Calculations on the (11$\bar{2}$0) surface of HfSiC$_{2}$ (#186) (6.7 Å film) with HSE06@PBE yield a theoretical minimum direct band gap of 1.822 eV.
Calculations on neutral antisite lithium on the tin sublattice (Li$_\text{Sn}$) in LiRuSn$_{4}$ (#140) (24-atom cell, from the pure elements) with SevenNet-l3i5 (machine-learned potential) yield a defect formation energy of -0.18 eV.
With SevenNet-l3i5 (machine-learned potential), we obtain for the (100) surface of TiVO$_{4}$ (#113) (6.8 Å film) a surface energy σ of 0.74 J/m².
With GGA-PBE, we obtain for the (110) surface of MnFeB$_{8}$ (#10) (10.0 Å film) (remark: doubtful) an average DOS within approximately ±0.2 eV of the Fermi level of 0.249 states/eV per atom.